Relaxed structures from a DFT study of perovskite GdScO3; (110) film at +2% biaxial strain

They can include metastable forms, forms that only their symmetry keeps from distorting, and reference structures, such as a clean host or a free molecule. Many lattices were held, and may come from another functional. Learned potentials proposed many of the starting structures, and made any amorphous part.

A crystal, started in the perovskite structure (GdScO3), relaxed in PBEsol while clamped as a (110) film:
{"group": "Pnma", "cell": {"a": 5.682, "b": 8.036, "c": 5.401}, "sites": [["Gd", "4c", 0.0616, 0.25, 0.4774], ["O", "4c", 0.051, 0.75, 0.1242], ["O", "8d", 0.1976, 0.5674, 0.695], ["Sc", "4a", 0, 0, 0]]}

A crystal, started in the perovskite structure (GdScO3), relaxed in r2SCAN+rVV10 while clamped as a (110) film:
{"group": "Pnma", "cell": {"a": 5.697, "b": 8.056, "c": 5.417}, "sites": [["Gd", "4c", 0.0609, 0.25, 0.4789], ["O", "4c", 0.0503, 0.75, 0.1229], ["O", "8d", 0.1964, 0.5662, 0.6933], ["Sc", "4a", 0, 0, 0]]}

A crystal, started in the perovskite structure (GdScO3), relaxed in LDA while clamped as a (110) film:
{"group": "Pnma", "cell": {"a": 5.631, "b": 7.964, "c": 5.355}, "sites": [["Gd", "4c", 0.0627, 0.25, 0.4774], ["O", "4c", 0.0495, 0.75, 0.1231], ["O", "8d", 0.1975, 0.567, 0.6946], ["Sc", "4a", 0, 0, 0]]}
